DFT results

We ran r²SCAN+rVV10 on Ta<sub>2</sub>NbMoS<sub>8</sub> [No. 25] and found that its minimum Mo–S interatomic distance is 2.43 Å, its minimum Ta–S interatomic distance is 2.45 Å and its minimum Nb–S interatomic distance is 2.47 Å.
When YSe<sub>2</sub> [No. 14] is calculated with DFT-r2SCAN, the Se–Se nearest-neighbor distance is 2.49 Å and the minimum Y–Se interatomic distance is 2.92 Å.
We ran r²SCAN+U on CuNiF4 [Cmmm] and found that its minimum Cu–F interatomic distance is 1.91 Å and its minimum Ni–F interatomic distance is 1.96 Å.
We ran DFT-r2SCAN on TiNb4V [P-1] and found that its Nb–Nb nearest-neighbor distance is 2.66 Å, its minimum Nb–V interatomic distance is 2.71 Å and its minimum Ti–Nb interatomic distance is 2.75 Å.
We ran r²SCAN+rVV10 on K<sub>3</sub>Ce<sub>3</sub>TiSe<sub>8</sub> [No. 166] and found that its minimum Ti–Se interatomic distance is 2.64 Å, its minimum Ce–Se interatomic distance is 2.95 Å and its minimum K–Se interatomic distance is 3.26 Å.
We ran DFT-r2SCAN on MnCoCuGe<sub>2</sub> [No. 51] and found that its minimum Co–Ge interatomic distance is 2.38 Å, its minimum Mn–Ge interatomic distance is 2.48 Å and its Cu–Cu nearest-neighbor distance is 2.52 Å.
We ran DFT-r2SCAN on Ti4Ni2O [Fd-3m] and found that its minimum Ti–O interatomic distance is 2.10 Å and its minimum Ti–Ni interatomic distance is 2.43 Å.
When Ba<sub>2</sub>AuSe [No. 63] is calculated with r²SCAN+rVV10, the Au–Au nearest-neighbor distance is 3.05 Å and the minimum Ba–Se interatomic distance is 3.23 Å.
When V<sub>2</sub>WO<sub>6</sub> [No. 136] is calculated with r²SCAN+U, the minimum W–O interatomic distance is 1.91 Å and the minimum V–O interatomic distance is 1.98 Å.
We ran DFT-r2SCAN on TcO<sub>3</sub> [No. 221] and found that its minimum Tc–O interatomic distance is 1.87 Å.
We ran DFT-r2SCAN on Hf<sub>2</sub>NbZn<sub>6</sub> [No. 191] and found that its Zn–Zn nearest-neighbor distance is 2.44 Å, its minimum Nb–Zn interatomic distance is 2.88 Å and its minimum Hf–Zn interatomic distance is 2.90 Å.
When Sr<sub>10</sub>TiRu<sub>4</sub>O<sub>20</sub> [No. 139] is calculated with DFT-r2SCAN, the minimum Ru–O interatomic distance is 1.95 Å, the minimum Ti–O interatomic distance is 1.95 Å and the minimum Sr–O interatomic distance is 2.44 Å.
When InTe<sub>5</sub> [No. 8] is calculated with r²SCAN+rVV10, the minimum In–Te interatomic distance is 2.96 Å and the Te–Te nearest-neighbor distance is 2.98 Å.
When Ta3NbMn4 [Pmmm] is calculated with DFT-r2SCAN, the minimum Ta–Mn interatomic distance is 2.63 Å and the minimum Nb–Mn interatomic distance is 2.64 Å.
We ran DFT-r2SCAN on Ti<sub>2</sub>Pd<sub>2</sub>Zn<sub>3</sub> [No. 12] and found that its Zn–Zn nearest-neighbor distance is 2.41 Å and its minimum Ti–Pd interatomic distance is 2.57 Å.
When Zr<sub>2</sub>Ag<sub>3</sub>In<sub>3</sub> [No. 47] is calculated with DFT-r2SCAN, the Ag–Ag nearest-neighbor distance is 2.97 Å, the minimum Ag–In interatomic distance is 3.00 Å and the minimum Zr–In interatomic distance is 3.02 Å.